1. reaction Ru(tmm)(CO)3* → Ru(CO)3* + tmm* on Ru(0001) precovered with 1.9 tmm per nm², 1.59 nm² cell, tmm: trimethylenemethane: optB88-vdW//rev-vdW-DF2 (remark: the same calculation in rev-vdW-DF2 missed its lab check on clean surfaces' barriers; DFT didn't follow the whole path) ETS − EIS, with the adsorbed reactant as initial state 1.25 eV, transition-state energy relative to the gas-phase reactant -1.77 eV